Computed values

rhombohedral Hf3Co8Ga intermetallic in R3m, no. 160 | r2SCAN + spin-orbit coupling | magnetocrystalline anisotropy K: 0.68 MJ/m³ | magnetocrystalline energy: 0.084 meV per magnetic atom | magnetic anisotropy field H_K: 2.5 T | magnetic hardness parameter √(K/(μ₀M_s²)): 1.36 | theoretical (BH)_max: 92 kJ/m³ | spin part of the magnetisation: 0.68 T
rhombohedral K2BaSrI6 (potassium barium strontium iodide) in R3, no. 146 | r2SCAN+rVV10 | K 3p orbital occupancy per atom: 6.0 | occupied K 3p band center relative to the valence band maximum: -12.32 eV | Ba 5p orbital occupancy per atom: 6.0 | occupied Ba 5p band center relative to the valence band maximum: -11.92 eV | I 5p orbital occupancy per atom: 5.8 | occupied I 5p band center relative to the valence band maximum: -0.72 eV
HfPd5Zn in P4/mmm | DFT (r2SCAN) | bare intraband plasma frequency ħω_p: 4.56 eV | energy of the lowest plasmon mode: 9.49 eV | solar absorptance at zero transmittance: 48 % | luminous transmittance of a 10 nm thick film: 18 % | hyperbolic bandwidth: 0.00 eV | average interband dielectric loss factor ε″ over the 800–2500 nm band: 16
cubic Ba6Sr2Pt intermetallic in Fm-3m, no. 225 | DFT (r2SCAN) | formation enthalpy: -0.26 eV per atom
ThCu4Au in F-43m | DFT (r2SCAN) | average QTAIM atomic volume of Th: 19.7 Å3 | average QTAIM atomic volume of Cu: 13.1 Å3 | average QTAIM atomic volume of Au: 21.6 Å3
tetragonal Rh5SnP (rhodium tin phosphide) in P4/mmm, no. 123 | DFT (r2SCAN) | R(450 nm): 60 % | R(550 nm): 59 % | R(633 nm): 53 % | R(650 nm): 53 %
trigonal Sc9In3O2 (scandium indium oxide) in P-3m1, no. 164 | DFT (r2SCAN) | DOS at E_F: 0.57 per eV per atom
tetragonal SrGa2Al2 intermetallic in P4/nmm, no. 129 | DFT (r2SCAN) | distance between the nearest gallium and aluminum atoms: 2.56 Å | distance between the nearest strontium and aluminum atoms: 3.37 Å
LaNbPO in P4/nmm | DFT (r2SCAN) | rigidity modulus: 41.4 GPa | Young's modulus of elasticity: 109 GPa | transverse contraction ratio: 0.32 | D_calc: 6.11 g/cm^3 | hydrostatic bulk modulus: 98.9 GPa | Ranganathan–Ostoja-Starzewski anisotropy index: 1.2
tetragonal LaRhAu2 intermetallic in I4/mmm, no. 139 | DFT (r2SCAN) | real part of the relative permittivity at 633 nm: 5.4 | optical dielectric constant (imaginary part, 633 nm): 31
CsRb2FeCl5 in I4/mcm | r2SCAN+U+rVV10 | average QTAIM atomic volume of Cs: 37.7 Å3 | average QTAIM atomic volume of Rb: 26.8 Å3 | average QTAIM atomic volume of Fe: 13.5 Å3 | average QTAIM atomic volume of Cl: 34.3 Å3
tetragonal Sc2VInC (scandium vanadium indium carbide) in P4/mmm, no. 123 | DFT (r2SCAN) | computed VBM–CBM gap: 0.00 eV
tetragonal CoFeCrO4 (cobalt iron chromium oxide) in P41, no. 76 | hybrid DFT (HSE06) | maximum absolute local magnetic moment on Fe (atomic-sphere integration): 3.81 μB | maximum absolute local magnetic moment on Co (atomic-sphere integration): 2.57 μB | maximum absolute local magnetic moment on Cr (atomic-sphere integration): 2.40 μB
orthorhombic YPd4P2 (yttrium palladium phosphide) in Pnma, no. 62 | DFT (r2SCAN) | distance between the nearest palladium and phosphorus atoms: 2.28 Å | distance between the nearest yttrium and phosphorus atoms: 3.01 Å
tetragonal La2AgAu4Al3 intermetallic in P-4m2, no. 115 | DFT (r2SCAN) | formation enthalpy: -0.70 eV per atom
Cs2UO4 in I4/mmm | DFT (r2SCAN) | hole eff. mass (ab plane): 2.7 m0 | m*_h,∥c: 1.4 m0
RbLaSiS4 in Pnma | r2SCAN+rVV10 | energy above hull (E_hull): 0.0 meV/atom | crystal binding energy relative to isolated atoms: 4.89 eV per atom | D_calc: 3.42 g/cm^3; vs measured: RbLaSiS4 (orthorhombic): density = 3.358 g/cm³ (single crystal, X-ray density)
monoclinic ordered BaIn0.5Ga1.5 in Cm, no. 8 | DFT (r2SCAN) | R(450 nm): 62 % | R(550 nm): 60 % | R(633 nm): 58 % | R(650 nm): 58 %
NaCrP2S7 in C2 | DFT (r2SCAN) | distance between the nearest phosphorus and sulfur atoms: 2.02 Å | distance between the nearest chromium and sulfur atoms: 2.41 Å | distance between the nearest sodium and sulfur atoms: 3.08 Å
trigonal CsRbIrF6 (cesium rubidium iridium fluoride) in P312, no. 149 | DFT (r2SCAN) | F 2p orbital occupancy per atom: 5.6 | occupied F 2p band center relative to the valence band maximum: -4.40 eV
C6H4Ag2AsNO6 in P21 | r2SCAN+rVV10 | mean atoms-in-molecules (AIM) charge on Ag: 0.65 e | mean atoms-in-molecules (AIM) charge on C: 0.11 e | mean atoms-in-molecules (AIM) charge on As: 2.50 e | mean atoms-in-molecules (AIM) charge on O: -0.96 e | mean atoms-in-molecules (AIM) charge on N: 0.30 e | mean atoms-in-molecules (AIM) charge on H: 0.24 e
tetragonal Na2BaSnO4 (sodium barium tin oxide) in I-42m, no. 121 | DFT (r2SCAN) | energy separation ΔE to the next valence band: 0.06 eV
monoclinic SrEuI4 (strontium europium iodide) in P2/m, no. 10 | r2SCAN+rVV10 | electron band mass: 0.62 m0
Pd3CuZn2 in P4/mmm | DFT (r2SCAN) | R(450 nm): 53 % | R(550 nm): 57 % | R(633 nm): 60 % | R(650 nm): 61 %